First-principles data

Task: estimate the HSE06 result for a substitutional niobium impurity at the lithium site (Nb_Li) in ferroelectric lithium tantalate (space group R3c) (substitution level 1/8) (remark: doubtful: it includes the strain energy of another functional's geometry).
Answer: substitution energy 3.4 eV

Q: What does PBEsol+D3(BJ) give for a substitutional copper impurity at the zinc site (Cu_Zn) (site 1 of 3) in ordered Mg₀.₄Zn₀.₆Se₀.₄Te₀.₆ (space group Cm) (substitution level 1/9) (remark: doubtful: it includes the strain energy of another functional's geometry)?
A: The substitution energy is 1.1 eV.

Q: What does PBEsol give for a substitutional germanium impurity at the aluminum site (Ge_Al) in ordered In₀.₅Al₀.₅Sb (space group R3m) (substitution level 1/7)?
A: The substitution energy is 1.0 eV.

Q: What does r2SCAN+rVV10 give for a substitutional molybdenum impurity at the ruthenium site (Mo_Ru) (site 1 of 2) in Ba₄LaRu₃O₁₂ (space group R-3m) (substitution level 1/6) (remark: not the ground state; doubtful: it includes the strain energy of another functional's geometry)?
A: The substitution energy is -3.2 eV.

Task: estimate the SOGGA result for Ge substituting for Si in ScPdSi (space group Pnma) (1 in 8) (remark: doubtful: it includes the strain energy of another functional's geometry).
Answer: substitution energy 0.2 eV

Q: What does PBEsol give for a substitutional mercury impurity at the gallium site (Hg_Ga) in Ba₂PtPdGa₆ (space group R-3m) (substitution level 1/18)?
A: The substitution energy is 0.3 eV.

Task: estimate the SevenNet-0 (machine-learned potential) result for a substitutional chlorine impurity at the bromine site (Cl_Br) in a sheet of lanthanum dibromide (substitution level 1/24).
Answer: substitution energy -0.4 eV

Q: What does HSE06+D3(BJ) give for a substitutional sodium impurity at the strontium site (Na_Sr) in SrBi₂O₄ (space group C2/m) (substitution level 1/4) (remark: doubtful: it includes the strain energy of another functional's geometry)?
A: The substitution energy is 5.5 eV.

Q: What does PBEsol give for a substitutional iodine impurity at the chlorine site (I_Cl) (next to 1 Mn) in rubidium tetrachloromanganate(II) (space group I4/mmm) (substitution level 1/16)?
A: The substitution energy is 0.9 eV.

Task: estimate the HSE06 result for a substitutional antimony impurity at the tellurium site (Sb_Te) (site 5 of 5) in ordered Mg₀.₂Hg₀.₈Te (space group Cm) (substitution level 1/15) (remark: doubtful: it includes the strain energy of another functional's geometry).
Answer: substitution energy 1.6 eV

Task: estimate the r2SCAN result for a substitutional arsenic impurity at the tellurium site (As_Te) (next to 3 Cd and 1 Hg) in ordered Mg₀.₂Cd₀.₂Hg₀.₆Te (space group Cm) (substitution level 1/15).
Answer: substitution energy 1.3 eV

Task: estimate the r2SCAN+D3(BJ) result for a substitutional palladium impurity at the niobium site (Pd_Nb) in 1T-niobium disulphide (space group P-3m1) (substitution level 1/9).
Answer: substitution energy 3.4 eV

Q: What does r2SCAN+rVV10 give for a substitutional gallium impurity at the zinc site (Ga_Zn) (12-fold site) in Sc₂Cu₂Zn₃ (space group C2/m) (substitution level 1/12) (remark: doubtful: it includes the strain energy of another functional's geometry)?
A: The substitution energy is -0.4 eV.

Task: estimate the PET-OMat-S (machine-learned potential) result for a substitutional nickel impurity at the rhodium site (Ni_Rh) (next to 4 Rh, 8 Ti and 2 V) in Ti₆VRh₅ (space group C2/m) (substitution level 1/15).
Answer: substitution energy 0.9 eV

Task: estimate the LDA result for I substituting for S (site 1 of 3) in TiPt4S3Se7 (space group P3m1) (1 in 9) (remark: doubtful: it includes the strain energy of another functional's geometry).
Answer: substitution energy 0.7 eV

Q: What does PET-OMat-S (machine-learned potential) give for In substituting for Au in BaAuGe (space group P213) (1 in 8)?
A: The substitution energy is 0.7 eV.

Q: What does HSE06 give for a substitutional bismuth impurity at the tin site (Bi_Sn) (site 1 of 3) in Sn₃Sb₄ (space group C2/m) (substitution level 1/18)?
A: The substitution energy is 0.2 eV.

Q: What does r2SCAN give for a substitutional cobalt impurity at the niobium site (Co_Nb) in A15 triniobium aluminide (substitution level 1/24)?
A: The substitution energy is 0.4 eV.

Task: estimate the MS0 result for a substitutional hafnium impurity at the lanthanum site (Hf_La) in La₂IrIn₈ (space group Cmmm) (substitution level 1/6) (remark: doubtful: it includes the strain energy of another functional's geometry).
Answer: substitution energy 2.0 eV

Q: What does mBEEF give for a substitutional bismuth impurity at the selenium site (Bi_Se) in tin(II) selenide (space group I4/mmm) (substitution level 1/18) (remark: doubtful: it includes the strain energy of another functional's geometry)?
A: The substitution energy is 1.5 eV.

Task: estimate the HSE06 result for a substitutional tin impurity at the antimony site (Sn_Sb) (site 3 of 4) in In₆PAsSb₄ (space group P1) (substitution level 1/8) (remark: doubtful: it includes the strain energy of another functional's geometry).
Answer: substitution energy 1.0 eV

Task: estimate the MS-PBEl result for a substitutional calcium impurity at the sodium site (Ca_Na) (site 4 of 4) in Na₄MgGe₂Se₆ (space group C2) (substitution level 1/8) (remark: doubtful: it includes the strain energy of another functional's geometry).
Answer: substitution energy -0.7 eV

Task: estimate the HSE06 result for a substitutional tungsten impurity at the palladium site (W_Pd) in PdAl₂ (space group Fm-3m) (substitution level 1/16) (remark: doubtful: it includes the strain energy of another functional's geometry).
Answer: substitution energy 4.5 eV

Q: What does r2SCAN give for a substitutional tantalum impurity at the vanadium site (Ta_V) in Hf₂VN₃ (space group P-3m1) (substitution level 1/4) (remark: doubtful)?
A: The substitution energy is 0.0 eV.

Task: estimate the MACE-MPA-0 (machine-learned potential) result for a substitutional cadmium impurity at the palladium site (Cd_Pd) (12-fold site) in SrPd₃P (space group C2/m) (substitution level 1/18).
Answer: substitution energy 0.9 eV

Q: What does r2SCAN+D3(BJ)-ATM give for In substituting for Hg in Ag2HgSnSSe3 (space group Cm) (1 in 4)?
A: The substitution energy is -0.5 eV.

Task: estimate the r2SCAN+SOC result for Sc substituting for La in SrLaY2Co (space group P2/m) (1 in 6) (remark: doubtful: it includes the strain energy of another functional's geometry).
Answer: substitution energy 0.1 eV

Q: What does r2SCAN+D3(BJ)-ATM give for a substitutional cadmium impurity at the bismuth site (Cd_Bi) (next to 3 Bi) in Bi₃Te₂S (space group P-3m1) (substitution level 1/18) (remark: doubtful: it includes the strain energy of another functional's geometry)?
A: The substitution energy is 1.0 eV.

Q: What does HSE06 give for Se substituting for As in CrAs2 (space group Pnn2) (1 in 24) (remark: doubtful: it includes the strain energy of another functional's geometry)?
A: The substitution energy is -0.6 eV.

Task: estimate the r2SCAN+rVV10 result for a substitutional niobium impurity at the tellurium site (Nb_Te) (6-fold site) in Te₄O₉ (space group R-3) (substitution level 1/8).
Answer: substitution energy -4.9 eV

Q: What does SevenNet-0 (machine-learned potential) give for Cd substituting for Ca in Sr2CaAu2 (space group P4/mbm) (1 in 6)?
A: The substitution energy is -0.2 eV.

Q: What does HSE06 give for a substitutional cadmium impurity at the zinc site (Cd_Zn) in ZnAl (space group P4/mmm) (substitution level 1/16)?
A: The substitution energy is 0.4 eV.